First-principles data

[r²SCAN] FePd₆Pt in #123: net magnetic moment μ = 0.71 μB per atom
[rev-vdW-DF2] MnPtSe3S in Pm, spins up-up-down: net magnetic moment μ = 0.15 μB per atom
[PBEsol] Mo₂Ag₂CoAl₃ in #99: net magnetic moment μ = 0.25 μB per atom
[PBEsol] Pd₅Ni₄ in #71, ε_[100] = +1%, uniaxial: net magnetic moment μ = 0.50 μB per atom
[PBEsol] Fe₃GeO₄ in #121, with the lattice vectors of Cu₃GeO₄: net magnetic moment μ = 1.30 μB per atom
[PBEsol] FeCoNi3 in R3m, at 16 GPa: net magnetic moment μ = 1.14 μB per atom
[BEEF-vdW] TiMnPd₆ in #123: net magnetic moment μ = 0.56 μB per atom
[r²SCAN] MgLa₂Co₂ in #65: net magnetic moment μ = 0.39 μB per atom
[r²SCAN] Fe6Al2O in Fm-3m: net magnetic moment μ = 1.80 μB per atom
[SCAN+rVV10] Co₂AgCu₂ in #107: net magnetic moment μ = 0.69 μB per atom
[HSE06] TiZrVTe₆ in #8, -0.8% (001) biaxial strain: net magnetic moment μ = 0.20 μB per atom
[r²SCAN] Fe3Co4 in I4/mmm: net magnetic moment μ = 2.25 μB per atom
[PBEsol] MgZr4Co5 in P4/mmm (remark: doubtful): net magnetic moment μ = 0.21 μB per atom
[MVS] HfVSe₃Te in #6, ferromagnetic (001) sheets with alternating magnetization: net magnetic moment μ = 0.03 μB per atom
[r²SCAN] FeMnPt₃Ni in #99, under 4 GPa pressure (remark: not the ground state): net magnetic moment μ = 1.46 μB per atom
[LDA] CdFeRh₄Al₂ in #123: net magnetic moment μ = 0.54 μB per atom
[r²SCAN] Ta₂CrGe₃C₆ in #156, with the lattice vectors of Ta₂TiGe₃C₆: net magnetic moment μ = 0.21 μB per atom
[MS-PBEl] Bi3MnFeSb3O14 in R-3m (remark: not the ground state): net magnetic moment μ = 0.41 μB per atom
[LDA] CoAu₃In₂ in #8: net magnetic moment μ = 0.22 μB per atom
[rMS-RPBEl] Mn4FeIr3 in I4/mmm: net magnetic moment μ = 1.88 μB per atom
[PBEsol] ordered Ni₂Sn₀.₅Si₀.₅O₄ in #216, tetrahedral spin order: net magnetic moment μ = 0.00 μB per atom
[mBEEF] Pd₉Ni₂Au in #123, under 12 GPa pressure: net magnetic moment μ = 0.37 μB per atom
[r²SCAN] Pr₂PdZnO₆ in #148: net magnetic moment μ = 0.40 μB per atom
[WC] MnRh₂In in #123, +2% (001) biaxial strain: net magnetic moment μ = 1.09 μB per atom